Simulation summary

formula	symmetry	case	functional	remark	result	experimental value
Na3Ba3PBi2	P-62m	(10-10) surface, film thickness 7.2 Å	hybrid DFT (HSE06)	-	average nearest-neighbor distance 3.256 angstrom; z_max − z_min of the slab's atomic positions 5.649 angstrom; minimum interatomic distance 3.138 angstrom	-
Sc5SbTe5	P-1	-	DFT (r2SCAN)	-	lattice parameter a 5.879 angstrom; b lattice parameter 7.171 angstrom; unit-cell parameter c 8.268 angstrom	-
PdPt3P2Te6	C2/m	-	MACE-MPA-0 (machine-learned potential)	-	Voigt–Reuss–Hill shear modulus 19.68 GPa; Young's modulus E in the Hill approximation 50.49 GPa; highest Γ-point phonon frequency of the simulation cell 259.3 cm-1; ΔE_mix vs. P-3m1 Pd2PTe3 and P-3m1 Pt2PTe3 0.840 meV atom⁻¹; Voigt-Reuss-Hill Poisson ratio ν_VRH 0.283; isotropic aggregate VP 2.757 km/s	-
MgAgBi	-	(110)-cut slab, film thickness ~12 Å	DFT (r2SCAN)	-	average DOS within approximately ±0.2 eV of the Fermi level 0.177 states/eV per atom	-
Zr3W3Al2C4	P3m1	neutral W_Zr defect (site 3 of 3), 48-atom simulation cell, with respect to the elemental phases	r2SCAN+rVV10	-	defect formation enthalpy ΔHf 2.9 eV	-
Zn8SSe7	R3m	neutral S_Se defect (site 1 of 7), 48-atom simulation cell, with respect to the elemental phases	hybrid DFT (HSE06)	-	defect formation enthalpy ΔHf -0.2 eV	-
Mg3IrAu2	P4/mmm	(1 1 0) surface, film thickness 8.8 Å	r2SCAN+SOC	doubtful: it includes the strain energy of another functional's geometry	surface energy γ 1.3 J m⁻²	-
VPd2Zn	P4/mmm	(1 1 0) surface, film thickness 3.9 Å	r2SCAN+D3(BJ)	-	surface energy γ 2.3 J m⁻²	-
RbBeF3	P212121	(0 0 1) surface, film thickness 6.3 Å	r2SCAN+D3(BJ)	-	E_vac − E_CBM 0.4 eV	-
Ti2GaC MAX phase	-	Ge_C defect, on 1 of 8 sublattice sites	hybrid DFT (HSE06)	-	substitution energy 4.5 eV	-
Cd5ZnS5Te	P3m1	Tl substituting for Cd (site 3 of 5), 1 in 20	DFT (r2SCAN)	doubtful: the moment doesn't fit the electron count, so bands are partly filled on this k-mesh	computed gap between the highest occupied and lowest unoccupied levels 0.000 eV	-
HfCoSi	P4/nmm	(100) surface, 7.4 Å film	DFT-LDA	-	electron work function 4.0 eV	-
SrSiAs2	-	(110)-cut slab, approximately 10 Å thick, indexed in the ordered unit cell, with Bi on the outermost As sites	HSE12	-	E_vac − E_CBM 3.2 eV	-
Zr3TiFe4H4	Fmm2	-	PET-OMat-S (machine-learned potential)	-	formation energy from the elements -0.3 eV per atom	-
Sn3O4	Pbam	neutral V_Sn defect (6-fold site), supercell of 42 atoms	DD-RSH-CAM	-	computed widest gap in the density of states around EF 1.121 eV	undoped Sn3O4 (phase not stated): band gap = 2.9 eV (approximate value)
Y3Ag3Si2Ge	P-62m	(10-10) surface, 18.1 Å film	DFT (PBEsol)	-	surface energy γ 1.7 J m⁻²	-
Cs2LiIrBr6	P-3m1	-	hybrid DFT (HSE06)	-	formation energy from the elements -1.4 eV per atom	-
YScFe2CGe2	Cm	neutral Y interstitial, 28-atom cell	DFT-LDA	-	average DOS within approximately ±0.4 eV of the Fermi level 0.590 states/eV per atom	-
W2MoGe2Si4	I4mm	neutral V_Mo defect, 36-atom simulation cell, with respect to the elemental phases	DFT (PBEsol)	-	defect formation enthalpy ΔHf 3.5 eV	-
In2SSe2	-	sheet	HISS	-	E_vac − E_CBM 4.3 eV	-
ScAsTe	Pnma	(010) surface, 7.8 Å film	r2SCAN+SOC	doubtful: it includes the strain energy of another functional's geometry	surface energy γ 0.9 J m⁻²	-
Au2Cu	Pnma	(001) surface, 8.3 Å film	DFT (r2SCAN)	-	average DOS within approximately ±0.2 eV of the Fermi level 0.323 states/eV per atom	-
Cu4Zn4Al	I4/mmm	-	DFT (r2SCAN)	-	lattice parameter a 7.790 angstrom; unit-cell parameter c 3.801 angstrom; ρ_calc 7.814 g/cm^3; average nearest-neighbor distance 2.575 angstrom; minimum interatomic distance 2.572 angstrom	-
Pu2O2S	P-3m1	(11-20) surface, film thickness 7.6 Å	PBEsol+SOC	doubtful	electron work function 2.8 eV	-